{"compound": "B solute at the Σ5(001) twist GB in bcc W", "system": "interstitial segregant, 1.99 atoms/nm² of boundary", "method": "LAK + Landauer transport", "remark": "the same calculation in r2SCAN missed its lab check on pure metals' clean boundaries; may not be converged", "solute contribution to the specific grain boundary resistance [fΩ m²]": -0.11, "areal resistance [fΩ m²]": 2.18, "mean electron reflectance [%]": 63.0, "Landauer conductance per unit area [×10¹⁵ S/m²]": 0.2888}
{"compound": "Mn at the Σ3 (112)[1-10] symmetric tilt grain boundary in fcc Ir", "system": "substituting for Ir, 5.52 solute atoms per nm²", "method": "LDA + Landauer transport", "remark": "the same calculation in r2SCAN missed its lab check on pure metals' clean boundaries; what a magnetic solute adds depends strongly on the functional; may not be converged", "solute contribution to the specific grain boundary resistance [fΩ m²]": 0.143, "areal resistance [fΩ m²]": 0.700, "mean electron reflectance [%]": 58.5, "Landauer conductance per unit area [×10¹⁵ S/m²]": 0.8369}
{"compound": "F at the Σ17 (410)[001] symmetric tilt grain boundary in fcc Cu", "system": "substituting for Cu, 1.26 solute atoms per nm²", "method": "PBEsol + Landauer transport", "remark": "the same calculation in r2SCAN missed its lab check on pure metals' clean boundaries; may not be converged", "solute contribution to the specific grain boundary resistance [fΩ m²]": 0.112, "areal resistance [fΩ m²]": 0.240, "mean electron reflectance [%]": 21.4, "Landauer conductance per unit area [×10¹⁵ S/m²]": 0.8940}